Calculated properties

formula & symmetry & theory & remark & E_mix (ref. TaSn3S5Se3 and TaSn3S5Te3, both Pm) [meV/atom] \\
\hline
TaSn3S5Te2Se & Pm & HSE06 & doubtful: it includes the strain energy of another functional's geometry & 4.320 \\